DFT results

[PBE] hexagonal Ti₅Ge₃ (P6₃/mcm), Hᵢ⁰, Ti-rich environment, 32 atoms per supercell: energy of formation = -0.47 eV
[MACE-MPA-0 (machine-learned potential)] orthorhombic PtHfSi(110) surface (Pnma), 8.3 Å slab: specific surface energy = 2.00 J m⁻²
[PBEsol] cubic AlGaMo₆ (Pm3̄), V(Al)⁰, calculated in a cell of 32 atoms (remark: doubtful: the average over energy may be far from the value at the Fermi level itself, and can even change the other way): density of electronic states g(E) within roughly 0.4 eV on either side of the Fermi level = 0.457 states/eV per atom
[PET-OMat-S (machine-learned potential)] tetragonal SnCuO₂ (P4mm), Sb(Cu), 1 in every 8 substituted (remark: doubtful: it includes the strain energy of another functional's geometry): substitution energy = -2.02 eV
[PBE0@PBE] monoclinic Al₂Ga₃Sb₅ (Cm): calculated largest Eg near the Fermi energy = 1.717 eV, calculated E_LUMO − E_HOMO = 1.717 eV [experimental value: Al0.4Ga0.6Sb (alloy, F-43m): band gap = 1.16 eV (300 K, cast ingot, p-type 8.6e17 to 2.8e18 cm-3, optical)]
[WC] monoclinic AlPt₂Mg(001) surface (P2₁), 14.9 Å slab (remark: doubtful: it includes the strain energy of another functional's geometry): specific surface energy = 1.29 J m⁻²
[PBE+D3(BJ)] orthorhombic WTaS₄ (Pmma), 2D sheet, number of layers: 2: WF = 5.84 eV
[HSE06] tetragonal Ti₃ZrO₈ (I4̄2m) (remark: doubtful: it includes the strain energy of another functional's geometry): mixing energy relative to ZrO₂ and TiO₂ in the P42/nmc structure = -6.413 meV per atom
[PBEsol] rhombohedral Pb₂SeTe(112̄0) surface (R3̄m), 8.9 Å slab: mean nearest-neighbour distance = 2.904 Å, slab thickness d between the centres of the outermost atoms = 6.926 Å, minimum atomic pair distance r_min = 2.855 Å
[r2SCAN] fluorite-type cobalt disilicide (Fm3̄m): density of electronic states g(E) within roughly 0.4 eV on either side of the Fermi level = 0.338 states/eV per atom
[PBE] CoFe (Pm-3m) (remark: doubtful): density of electronic states g(E) within roughly 0.4 eV on either side of the Fermi level = 0.697 states/eV per atom, DOS spin polarization near EF = -54.78 %
[r²SCAN+D3(BJ)] AlSb (R-3m), sheet, 2 layers: WF = 4.22 eV [experimental value: AlSb (zincblende, F-43m): work function = 4.86 eV]